Calculated properties

1. spinel cobalt chromite in Fd-3m: r2SCAN+U net magnetic moment 0.43 μB/atom; vs measured: saturation moment per atom 0.0257 μB (spinel)
2. BaYCu₂O₅ in P4/mmm: r²SCAN net magnetic moment 0.00 μB/atom
3. Ce₂Ni₂Sn in Immm: PBE net magnetic moment 0.29 μB/atom
4. Ag2Se in P212121: HSEsol net magnetic moment 0.00 μB/atom
5. Cs2CuMnCl6 in C2/m: r²SCAN net magnetic moment 0.40 μB/atom
6. TmIr3B2 in P6/mmm: PBE (remark: 4f moments left out) net magnetic moment 0.00 μB/atom
7. Cr₂MnB₃ in Cmcm: r²SCAN (remark: the magnetic order is undecided) net magnetic moment 0.07 μB/atom
8. Y₄InN₅ in R-3m: r²SCAN net magnetic moment 0.00 μB/atom